formula & space group & system & experimental value & functional & remark & result \\
\hline
MgCN2 & P63/mmc & - & - & r²SCAN & - & volume 11 Å³/atom \\
TiAs2O6F2 & P-3m1 & - & - & HISS & - & calculated band gap 5.2 eV \\
SrMoF6 & P312 & -0.8% biaxial strain in the (11-20) plane & - & HSE06 & - & volume 17 Å³/atom \\
C2BiSbO6 & R3m & - & - & LDA & doubtful: the cell and its end members may not have kept one structure & mixing energy relative to CBiO3 and CSbO3 in the R-3m structure 0.932 meV/atom \\
Mg2LaZn2 & I4/mmm & -3% biaxial strain in the (110) plane & - & r²SCAN & - & lattice strain Δd/d0 of the (110) planes 2.476 % \\
Mg2ZrIn & P4/mmm & - & - & WC+SOC & - & density of states within about 0.2 eV of the Fermi energy 0.504 states/eV per atom; mean carrier speed at the Fermi energy 4.305 10⁵ m/s \\
RbLiZnF6 & P312 & +1.5% uniaxial strain along [0001], other dimensions held & - & r²SCAN & - & average nearest-neighbor distance ⟨dNN⟩ 2.000 Å; shortest bond length from Zn to its first coordination sphere 1.887 Å; longest Zn bond length in the first coordination shell 1.887 Å \\
ZnO & I4cm & - & ZnO (hexagonal): band gap = 3.2 eV (300 K, direct) & r²SCAN & - & calculated band gap 1.4 eV \\
Cd3ZnSeTe3 & R3m & -2.25% biaxial strain in the (10-10) plane & - & HSE06 & - & volume 31 Å³/atom \\
Ba3In4O9 & R32 & - & - & DD-r2SCANH & - & calculated band gap 4.0 eV \\
Ga2TeS & P63mc & at 4 GPa & - & LDA & - & volume 23 Å³/atom \\
SrCa3SiGeO8 & C2 & - & - & MACE-MPA-0 (machine-learned potential) & - & transverse elastic wave velocity in the polycrystal 3.402 km s⁻¹; elastic Debye temperature θD 463.4 K \\
Mg3ZrAu4 & Im-3m & - & - & HSE06 & - & density of states within about 0.2 eV of the Fermi energy 0.499 states/eV per atom \\
MgSn5 & P-6m2 & - & - & r²SCAN & - & ΔHf 0.2 eV/atom \\
TiCu3 & Pm-3m & - & - & TPSS & - & net spin moment 0.3 μ_B/atom \\
InB4NSb4 & R3m & - & - & LDA & - & ΔHf 0.2 eV/atom \\
Sc2CF2 & P-3m1 & - & - & r²SCAN & - & lowest zone-centre optic mode frequency (negative when imaginary) 183.5 1/cm \\
Zr2Ti & I4/mmm & - & - & OFR2 & - & density of states within about 0.4 eV of the Fermi energy 1.718 states/eV per atom \\
Fr2AsIBr4 & I4mm & - & - & MS0 & - & calculated minimum direct band gap 2.843 eV \\
kesterite Cu2ZnGeTe4 & - & - & - & SevenNet-l3i5 (machine-learned potential) & - & volume 28 Å³/atom \\
Nb2WAlC2 & P63mc & - & - & PET-OMAD-S (machine-learned potential) & - & ΔHf -0.4 eV/atom \\
Ir4Cu3 & R3 & - & - & r²SCAN & - & calculated band gap 0.0 eV \\
Lu2In2GaN5 & R-3m & - & - & MACE-MPA-0 (machine-learned potential) & - & ΔHf -0.7 eV/atom \\
Lu2BiAsO8 & C2 & - & - & PBEsol & - & ΔHf -2.2 eV/atom \\